Calculated properties

Crystal & System & Method & Remark & Segregation energy at the most stable site, relative to a substitutional site in bulk NiSi2 (negative = favorable segregation) [eV] \\
\hline
Si substituting for Ni at the Σ11 (113)[1-10] symmetric tilt grain boundary in fluorite NiSi2 & one antisite atom per 0.72 nm² & RPBE & not checked against measurements & -0.49 \\